First-principles data

PBEsol + transition-state theory with r2SCAN vibrations gives Ca surface vacancy on C15 Al₂Ca(100) (Ca-terminated) (bulk-truncated surface, most stable termination) (remark: the same calculation in r2SCAN missed its lab check on pure metals' adatoms; this ideal face wouldn't be stable in equilibrium) a log10 of the defect's own diffusion coefficient in cm²/s at 300 °C (along the slower of two perpendicular surface axes) of -14.3, a log10 of the surface mass-transport diffusivity δD in cm³/s at 100 °C (along the slower of two perpendicular surface axes, stoichiometric crystal) of -34.7, a log10 of the surface mass-transport diffusivity δD in cm³/s at 300 °C (along the slower of two perpendicular surface axes, stoichiometric crystal) of -26.2 and a log10 of the surface mass-transport diffusivity δD in cm³/s at 400 °C (along the slower of two perpendicular surface axes, stoichiometric crystal) of -23.9. RPBE + transition-state theory with r2SCAN vibrations predicts that interstitial Re in Al6Re [Cmcm] (remark: the same calculation in r2SCAN missed its lab check on diffusion in compounds; a lower path may exist) has a log10 of the defect's own diffusion coefficient in cm²/s at 300 °C (along c) of -17.1.